Calculated properties

Task: estimate the DFT-r2SCAN result for the (10$\bar{1}$2) surface of Ba$_{3}$CdNb$_{2}$O$_{9}$ in P$\bar{3}$m1, no. 164.
Answer: γ$_{surf}$ 1.01 J/m2

Task: estimate the DFT-HSE06 result for Ti$_{3}$SnO$_{7}$ in P2$_{1}$, no. 4.
Answer: theoretical minimum direct energy gap 2.61 eV and theoretical band gap in the presence of spin-orbit coupling 2.44 eV